Calculated properties

Q: What does PBEsol give for the (010) surface plane of Fe2Pt3 [Fdd2] (9.7 Å film) (remark: doubtful: the cells may differ in a second way, such as a distortion that only some of them made, so their differences needn't come from the stated change)?
A: The mean density of states in a window of roughly ±0.2 eV centred on EF is 0.957 states/eV per atom, the spin polarisation near the Fermi level is -43.92 % and the largest atomic spin magnetic moment is 3.183 Bohr magnetons.

Q: What does LDA give for a neutral missing Ag atom (Va_Ag) (site 2 of 2) in VPd12Ag3 [P4/mmm] (32-atom cell)?
A: The mean density of states in a window of roughly ±0.4 eV centred on EF is 1.075 states/eV per atom.

Task: estimate the PBEsol result for the (10-11) surface plane of PtPd2Ge4 [R-3m] (13.5 Å film).
Answer: γ_surf 0.90 J/m2

Task: estimate the HSE06 result for the (110) surface plane of TiTa2Nb2 [C2/m] (4.3 Å film).
Answer: mean density of states in a window of roughly ±0.2 eV centred on EF 0.919 states/eV per atom